Calculated properties

KNaMgBr$_2$Cl$_2$ (space group Pnma) by r²SCAN → G-modulus 5 GPa, Young's modulus 13 GPa
CdI (space group P6$_3$/mmc) by r2SCAN+rVV10 → G-modulus 8 GPa, Young's modulus 21 GPa
In$_5$As$_3$Se$_3$ (space group Pmm2) by r2SCAN+rVV10 → G-modulus 17 GPa, Young's modulus 45 GPa
MnTi$_4$(PO$_4$)$_6$ (space group R$\bar{3}$) by r²SCAN → G-modulus 58 GPa, Young's modulus 149 GPa
Rb$_2$CdSnTe$_4$ (space group I$\bar{4}$2m) by r2SCAN+rVV10 → G-modulus 12 GPa, Young's modulus 31 GPa
Li$_2$PdH$_3$ (space group C2/m) by r²SCAN → G-modulus 36 GPa, Young's modulus 89 GPa
MgSiAs2 (space group C222) by r²SCAN → G-modulus 32 GPa, Young's modulus 82 GPa
Ge$_{31}$Si (space group P$\bar{4}$2m) by r²SCAN → G-modulus 56 GPa, Young's modulus 133 GPa
CuNiO$_2$ (space group C2/m) by r2SCAN+U → G-modulus 71 GPa, Young's modulus 188 GPa
Y$_5$Ge$_3$ (space group P6$_3$/mcm) by r²SCAN → G-modulus 56 GPa, Young's modulus 133 GPa
Co$_2$GaRh$_3$S$_8$ (space group R$\bar{3}$m) by r2SCAN+rVV10 → G-modulus 51 GPa, Young's modulus 133 GPa
zincblende magnesium telluride by r2SCAN+rVV10 → G-modulus 13 GPa, Young's modulus 36 GPa
Ca$_9$MnO$_8$(AsO$_4$)$_2$ (space group R$\bar{3}$m) by r2SCAN+U+rVV10 → G-modulus 57 GPa, Young's modulus 146 GPa
K4CuIn5Se10 (space group I-4) by r2SCAN+rVV10 → G-modulus 11 GPa, Young's modulus 29 GPa
TaVN$_2$ (space group P$\bar{6}$m2) by r²SCAN → G-modulus 253 GPa, Young's modulus 611 GPa
NaAgAl$_3$Si (space group P4/nmm) by r²SCAN → G-modulus 32 GPa, Young's modulus 82 GPa